Computed values

- Zr₂SiN₄ in Cc: PBE mean distance from the Zr site to its 4 nearest neighbours 2.156 Å
- ZrGe₂Si₃N₈ in C2: PBEsol mean distance from the Zr site to its 4 nearest neighbours 2.020 Å
- ZrSi₂O₆ in C2: PBEsol mean distance from the Zr site to its 4 nearest neighbours 1.952 Å
- ZrGe₃Si₂N₈ in Pm: PBE mean distance from the Zr site to its 4 nearest neighbours 2.020 Å
- ZrGeSi₂O₈ in C2: PBEsol mean distance from the Zr site to its 4 nearest neighbours 1.949 Å
- ZrSi₅N₈ in Pm: LDA mean distance from the Zr site to its 4 nearest neighbours 1.980 Å
- ZrSiC₂ in Cm: PBEsol mean distance from the Zr site to its 4 nearest neighbours 2.154 Å
- zirconium silicate (ZrSiO₄) in Cm: r²SCAN mean distance from the Zr site to its 4 nearest neighbours 1.949 Å